{"compound": "ReO3-type ScF3", "system": "Br at the F position, 1/24 substitution", "method": "M06-SX", "computed width of the largest electronic gap close to EF [eV]": 6.649, "computed energy gap between occupied and unoccupied states [eV]": 6.649}
{"compound": "MnFeS3", "space_group": "P21/m", "system": "(100) facet, t_film = 11.1 Å", "method": "DFT-PBEsol", "E_vac − EF [eV]": 5.33}
{"compound": "WIr", "system": "(110)-cut slab, ~8 Å slab cut parallel to {100} of the cubic parent structure, with Pt occupying the outermost Ir sites", "method": "WC", "DOS within ~0.2 eV of EF [states/eV per atom]": 0.682}
{"compound": "Lu4Ru7Ge6", "space_group": "Im-3m", "system": "neutral missing Lu atom, 34 atoms/cell", "method": "r²SCAN+SOC", "DOS within ~0.4 eV of EF [states/eV per atom]": 0.750}